DFT results

α-Al$_{2}$O$_{3}$ (space group No. 167), substitutional C impurity at the Al site neighboring an O self-interstitial, defect charge +2, electron spin 1/2, point symmetry ~C1; r2SCAN on HSE06 geometries; net unpaired spin on all aluminum atoms combined: -0.01 electrons; net unpaired spin on all carbon atoms combined: 0.00 electrons; net unpaired spin on all oxygen atoms combined: 1.01 electrons
wurtzite AlN (space group No. 186), substitutional Si impurity at the N site, q = +2, S = 3/2, approximately C_3v symmetry; r2SCAN on HSE06 geometries; net unpaired spin on all aluminum atoms combined: 0.61 electrons; net unpaired spin on all nitrogen atoms combined: 0.97 electrons; net unpaired spin on all silicon atoms combined: 1.42 electrons